DFT results

At the PET-OMat-S (machine-learned potential) level, AlGaIn2Sb4 (space group P3m1) shows an incompressibility of 40 GPa.
At the MACE-MPA-0 (machine-learned potential) level, Al4PbMgO8 (space group F-43m) (cell parameters taken from MgCdAl4O8) shows an incompressibility of 209 GPa.
At the PET-OMat-S+D3(BJ) (machine-learned potential) level, Sn2TiS3Se3 (space group P3m1) shows an incompressibility of 40 GPa.
At the PBE level, AuInSb2 (space group R3m) shows an incompressibility of 45 GPa.
At the PET-OMat-S (machine-learned potential) level, Au3RbPI (space group P3m1) shows an incompressibility of 9 GPa.
According to PBE, ordered Cd0.5Zn0.5Te (space group R3m) has an incompressibility of 38 GPa.
According to PET-OMat-S (machine-learned potential), Hf3CN (space group R-3) has an incompressibility of 193 GPa.
According to PBE, ordered Sc0.6In0.4N (space group I4/mmm) has an incompressibility of 181 GPa.
According to PET-OMat-S+D3(BJ) (machine-learned potential), TiS3 (space group P21/m) has an incompressibility of 45 GPa.
At the SevenNet-l3i5 (machine-learned potential) level, CdO (space group Fm-3m) shows an incompressibility of 127 GPa. Measurements on it find a bulk modulus of 140 GPa.
At the PET-MAD-S 1.6 (machine-learned potential) level, Zn2HgCd3S6 (space group P3m1) shows an incompressibility of 62 GPa.
At the SevenNet-l3i5 (machine-learned potential) level, ScAlO3 (scandium orthoaluminate) (space group R32) shows an incompressibility of 196 GPa. In the lab, ScAlO3 (orthorhombic perovskite, Pnma) shows a bulk modulus of 232 GPa (298 K).